free-standing ZrO2 slab (parent phase: monoclinic P21/c, orientation: (-101), cation layers: 8), with 4 H2O taken up on each face per 35 Å² cell
functional: r2SCAN+rVV10
remark: not checked against measurements; some molecules are loosely bound and turn easily; sensitive to the arrangement of H
vacuum-level difference ΔE_vac between the two sides (absolute value): 0.00 eV
change in ionization potential relative to the bare film (from the bulk VBM, averaged over both surfaces): -0.42 eV

vacuum-separated Hf0.5Zr0.5O2 (010) slab containing 6 cation planes and constructed from the nonpolar orthorhombic structure (space group Pbcn), indexed on a 4.9 × 5.7 × 5.2 Å cell, Hf and Zr in alternate planes, with 1 H2O taken up on each face per 26 Å² cell
functional: r2SCAN+rVV10
remark: not checked against measurements; it may have no barrier to the lower form; sensitive to the arrangement of H; only metastable
vacuum-level difference ΔE_vac between the two sides (absolute value): 0.39 eV
change in ionization potential relative to the bare film (from the bulk VBM, averaged over both surfaces): -0.19 eV

a free-standing (100) film of 6 cation layers cut from monoclinic (P21/c) HfO2, with 2 HF taken up on each face per 27 Å² cell
functional: r2SCAN on r2SCAN+rVV10 geometries
remark: not checked against measurements; sensitive to the arrangement of H
vacuum-level difference ΔE_vac between the two sides (absolute value): 0.00 eV